Computed values

When LaSc₂S₄Br (P4/mmm) (+1.5% shear strain between [001] and [100]) is calculated with DFT (PBE), the harmonic mean of the directional hole effective masses is 0.566 m_0, the strain-induced change in total energy is 0.143 meV per atom and the shearing stress (τ) is 0.102 GPa.
We ran DFT (r2SCAN) on Sr₃CrN₃ (P6₃/m) and found that its theoretical band gap is 0.0 eV.